Calculations on BaRuZn₂Ga(1 0 0) in P4/mmm, tetragonal (RuZnGa-terminated, with BaZn beneath) with r2SCAN yield an E_vac − EF of 4.47 eV. With r2SCAN, we obtain for ordered TiGe₀.₅Si₀.₅(1 1 1) in Amm2, orthorhombic (Si-terminated, with Ti beneath and, on the other side, Ge-terminated, with Ti beneath) a mean specific surface energy of 1.33 J/m² and an average isotropic surface stress (positive = tensile) of 2.4 N/m.